Calculated properties

SiH<sub>2</sub>I<sub>2</sub>(ad) → SiHI<sub>2</sub>(ad) + H(ad) on Ni/Si-terminated NiSi(111) precovered with 5.2 × 10¹⁴ I atoms/cm², 1.16 nm² cell / RPBE//rev-vdW-DF2 (remark: not checked against measurements; it may split as it lands; the layer rearranges into a higher form than its reference, and a lower one may exist; an adsorbed state may be short-lived) / surface reaction energy ΔE, each adsorbate in its own cell 1.14 eV
reaction Hf(CH3O)(MeCp)2(CH3)(NH3)* → Hf(CH3O)(MeCp)2(NH3)* + CH3* on Hf/N-terminated HfN(100) / RPBE//rev-vdW-DF2 (remark: this method puts whole depositions too far uphill) / surface reaction energy ΔE, each adsorbate in its own cell -0.33 eV
surface reaction CHCCHCCH_ads → CHCCHCC_ads + H_ads on single-crystal Ir(100) / optB88-vdW//rev-vdW-DF2 (remark: not checked against measurements) / surface reaction energy ΔE, each adsorbate in its own cell 0.32 eV
iodine transfer from adsorbed MoI<sub>3</sub> to the Si-terminated (10-11) surface of hexagonal MoSi<sub>2</sub> to form adsorbed MoI<sub>2</sub> / r2SCAN+rVV10//rev-vdW-DF2 (remark: this method puts whole depositions too far uphill; the surface itself rearranges) / surface reaction energy ΔE, each adsorbate in its own cell -0.45 eV
hydroxylated monoclinic ZrO<sub>2</sub>(001) with 7.5 bridging OH per nm², etch step *Zr + *OH + HF(g) + NH3(g) → *Zr-F + H2O(g) + NH3(g) (HF turning OH into H2O, with NH3 as the proton's relay), 1.07 nm² cell / r2SCAN+rVV10 (remark: not checked against measurements; other bonds change too) / overall reaction energy at the best site identified (reactants and products both separated) -0.49 eV
amorphous Nb<sub>2</sub>O<sub>5</sub> network, reaction Nb-O + CH3OH → Nb-OCH3 + H-O of one molecule with one Nb-O bond, at one 1.83 Å bond picked as typical, with the attacked Nb bonded to 5 O, and the leaving O to 2 Nb at an angle of 136° to the bond / rev-vdW-DF2 on r2SCAN+rVV10 geometries (remark: the same calculation in r2SCAN+rVV10 missed its lab check on reaction energies; a learned potential made the glass; other bonds change too; the search is unsure in glasses with a metal; the attacked bond doesn't fully break; includes a lasting rearrangement of the glass; the search may have missed a lower form) / ΔE<sub>r</sub> with respect to the isolated gas molecule and the empty glass host (exothermic if < 0) -0.02 eV
α-phase Al<sub>2</sub>O<sub>3</sub>(0001) surface after hydroxylation, with an areal density of bridging OH of 15.3 nm⁻², reaction O-AlEt2* + OH → O-AlEt(OH)* + Et (ligand's substitution by a radical; following O-H* + AlEt3 → O-AlEt2* + C2H6; the grafted Al is bonded to one O and one OH of the surface), 1.37 nm² cell / RPBE//r2SCAN+rVV10 (remark: not checked against measurements) / overall reaction energy, from separated reactants to separated products -2.66 eV
Ge(111) with a monolayer of F (one on each outermost Ge atom), etch step H(g) → H (on the site's neighbour Ge), with the surface's Ge-Ge parted (the first reaction of H• near the Ge-Ge back bond of (*Ge)3GeF), 1.25 nm² cell / HSE06-D3(BJ)//r2SCAN+rVV10 (remark: not checked against measurements; a state is metallic, and so sensitive to the k-mesh; a structure isn't fully relaxed; its electronic state is in doubt) / E(product) − E(separated reactants) -0.62 eV
reaction CH3* → CH2* + H* on Ni-terminated δ-Ni2Si(100) (axes b < a < c) precovered with 7.6 CH3 per nm², 1.05 nm² cell / rev-vdW-DF2 (remark: not checked against measurements; the layer rearranges into a higher form than its reference, and a lower one may exist; the search may have missed a lower arrangement of the layer) / surface reaction energy ΔE, each adsorbate in its own cell 0.29 eV
the reaction Ru(cyclo[CCHCHCHCH])* → Ru* + cyclo[CCHCHCHCH]* on Al/Ru-terminated RuAl(110) / rev-vdW-DF2 (remark: this method puts whole depositions too far uphill; an adsorbate's ring lies on the surface, and has nearly left its metal) / surface reaction energy ΔE, each adsorbate in its own cell 0.96 eV
Si(111) covered by 1 ML Br (one per top Si atom), etch step (*Si)3SiBr + Cl(g) → Si-Cl-Si, with the radical bridging the two atoms whose bond has parted (Cl• breaking the Si-Si back bond), 1.15 nm² cell / rev-vdW-DF2//r2SCAN+rVV10 (remark: not checked against measurements; its electronic state is in doubt; without the halogen atom's spin-orbit coupling) / E(product) − E(separated reactants) 0.38 eV
amorphous Ta<sub>2</sub>O<sub>5</sub> network, reaction Ta-O + CH3OH → Ta-OCH3 + H-O of one molecule with one Ta-O bond, at one 2.03 Å bond picked as typical, with the attacked Ta bonded to 6 O, and the leaving O to 3 Ta at angles of 130° and 135° to the bond / r2SCAN+rVV10 (remark: this method missed its lab check on reaction energies; a learned potential made the glass; other bonds change too; the search is unsure in glasses with a metal; the attacked bond doesn't fully break) / ΔE<sub>r</sub> with respect to the isolated gas molecule and the empty glass host (exothermic if < 0) 0.99 eV
amorphous CaMgSi<sub>2</sub>O<sub>6</sub> network, reaction Mg-O + HF → Mg-F + H-O of one molecule with one Mg-O bond, at one 1.91 Å bond picked for a low product, with the attacked Mg bonded to 5 O, and the leaving O to 1 Si, 1 Mg and 1 Ca at angles of 98° and 123° to the bond / r2SCAN on r2SCAN+rVV10 geometries (remark: the same calculation in r2SCAN+rVV10 missed its lab check on reaction energies; a learned potential made the glass; other bonds change too; the search is unsure in glasses with a metal; the molecule falls apart with no barrier; the attacked bond doesn't fully break) / ΔE<sub>r</sub> with respect to the isolated gas molecule and the empty glass host (exothermic if < 0) -1.71 eV
fragmentation of cyclo[CH(SiH)CHCHCHCH] into Cp and SiH (all species adsorbed) on the (210) plane of HfSi (Si termination, axes ordered b < c < a) / optB88-vdW//rev-vdW-DF2 (remark: not checked against measurements) / surface reaction energy ΔE, each adsorbate in its own cell -0.46 eV
amorphous Hf<sub>2</sub>Si<sub>2</sub>O<sub>5</sub>N<sub>2</sub> network, reaction Si-O + NH3 → Si-NH2 + H-O of one molecule with one Si-O bond, lowest found in a search over such bonds / PBE0-D3(BJ) on r2SCAN+rVV10 geometries (remark: the same calculation in r2SCAN+rVV10 missed its lab check on reaction energies; a learned potential made the glass; the search is unsure in glasses with a metal) / ΔE<sub>r</sub> with respect to the isolated gas molecule and the empty glass host (exothermic if < 0) -0.27 eV
reaction Al(iPr-amd)* → Al* + iPr-amd* on Al/Cu-terminated η2-CuAl(001) (axes b < c < a), iPr-amd: N,N'-diisopropylacetamidinate / r2SCAN+rVV10//rev-vdW-DF2 (remark: this method puts whole depositions too far uphill) / surface reaction energy ΔE, each adsorbate in its own cell -0.37 eV